DFT results

Q: What does RPBE//rev-vdW-DF2 give for Ni(iPr-amd)2 adsorbed on Ni/Si-terminated NiSi(111) precovered with 2.6 Si per nm² (1.54 nm² cell, iPr-amd: N,N'-diisopropylacetamidinate) (remark: the same calculation in rev-vdW-DF2 missed its lab check on clean surfaces; the surface itself rearranges; the layer rearranges into a higher form than its reference, and a lower one may exist; it binds differently on the clean surface)?
A: The adsorption energy penalty vs. the clean surface (positive = weaker binding) is -0.16 eV.

Q: What does B2GP-PLYP-D3(BJ)//ωB97X-D3(BJ) give for gaseous BBrI2 (name: bromodiiodoborane) (remark: not checked against measurements)?
A: The AIE (cation rearranges) is 9.22 eV, the vertical first electron affinity is 0.68 eV, the EA (adiabatic) is 1.13 eV and the anion VDE is 1.92 eV.

Q: What does HSE06 ΔSCF on r2SCAN geometries give for In-site Be (BeIn) in bixbyite indium oxide (charge -1, on the In site with 6 O at 2.13 to 2.23 Å, atom: O with 1 Be at 1.62 Å and 3 In at 2.22 to 2.31 Å, 1.6 Å from the defect) (remark: such values missed their lab check)?
A: The ΔBE(O 1s) vs. defect-free bulk is -0.28 eV.

Q: What does ωB97M-V//ωB97X-D3(BJ) give for the gas-phase DEA reaction CH2FI + e⁻ → CH2I + F⁻ (remark: not checked against measurements)?
A: The thermodynamic threshold energy at 0 K is 1.30 eV.

Task: estimate the rev-vdW-DF2 result for Mo_Si in WSi2(112) (tetragonal phase, Si termination, depth 2.5 Å).
Answer: Mo height above the topmost atoms of the clean surface -2.41 Å, Mo displacement from the ideal lattice site 0.44 Å, shortest Mo–Si distance 2.53 Å, shortest Mo–W distance 2.53 Å, Bader charge of the molybdenum atom 0.30 e and maximum host-atom displacement 0.53 Å

Task: estimate the transition-state theory on r2SCAN+rVV10 result for butanethiol adsorbed on Cu(100), with half a layer of Cl in fourfold hollows (c(2×2)) (1.01 nm² cell, gas at 10 Pa) (remark: not checked against measurements).
Answer: log10(θ) at adsorption-desorption equilibrium for the intact molecule, 250 °C, reactions ignored -9.0

Q: What does PBEsol on r2SCAN+rVV10 geometries give for the 180° wall between polar domains on the (10-10) plane of wurtzite Al0.574Zn0.213Hf0.213N (the zigzag inversion boundary IDB*, one random arrangement of 216 sites) (remark: not checked against measurements)?
A: The domain wall energy per unit area is 186 mJ/m² and the average barrier to domain-wall displacement by one step with the wall constrained to stay planar is 257 mJ/m².

Task: estimate the ωB97M-V//ωB97X-D3(BJ) result for gaseous SiOCl (name: chlorooxosilicon).
Answer: proportion of O 2p character in the extra electron's orbital in the optimised anion structure 31 %, proportion of Si 3s character in the extra electron's orbital in the optimised anion structure 29 %, proportion of Cl 3p character in the extra electron's orbital in the optimised anion structure 20 %, proportion of Si 3p character in the extra electron's orbital in the optimised anion structure 14 %, fraction of the excess-electron orbital not spanned by the occupied free-atom shells at the anion equilibrium geometry 5 % and r_rms of the extra electron's orbital in the relaxed anion 1.9 Å

Q: What does PBE0-D3(BJ)//ωB97X-D3(BJ) give for the gas-phase dissociative ionization e⁻ + RuMeCl2 → RuMeCl⁺ + Cl + 2 e⁻ (remark: not checked against measurements)?
A: The thermodynamic threshold energy at 0 K is 11.78 eV.

Task: estimate the HSE06 result for wurtzite GaN with Ca on 4.17% of the cation sites and Zr on 4.17% of the cation sites (stress-free, one quasi-random Ga44Ca2Zr2N48 cell) (remark: not checked against measurements).
Answer: cell length a 3.228 Å and c lattice parameter 5.208 Å

Task: estimate the PBE0-D3(BJ)/SMD//B3LYP-D4 result for aqueous-phase H2SO4 attack cleaving the Ti–N linkage of the Ti(OH)3-NHTi(OH)3 cluster representing an oxidized titanium nitride surface (3 further explicit waters, etchant at 1 mol/L, its parts already together, a path on which the metal first binds the new group) (remark: this method missed its lab check; rough, as its top isn't a saddle; the metal has fewer neighbors than in many solids, so may react far more easily than its film; the metal may hold too few waters; ωB97M-V's barriers on metals are below measured ones; forms with a further bridge, which can be much lower, were left out).
Answer: Gibbs free energy of activation ΔG‡ at 25 °C for the greatest climb from the reactants or any previously reached minimum 37.8 kJ mol⁻¹ and base-10 logarithm of the per-bond Eyring rate in s⁻¹ at 25 °C and a pre-associated etchant concentration of 1 mol L⁻¹ 6.2

Q: What does r2SCAN+rVV10 on rescaled PBEsol geometries give for adsorbed atomic H on the (0001) surface of Ru (space group P63/mmc) (unreconstructed, with the B step (close-packed, with a triangular microfacet), on the vicinal (01-19) surface with terraces 10.5 Å wide on average, between A and B steps in turn, one H per 8.1 Å of step, with H at the step, in an fcc hollow, bonded to 2 Ru of the step's edge and 1 Ru of the terrace) (remark: not checked against measurements)?
A: The energy relative to the most stable terrace site is -0.04 eV.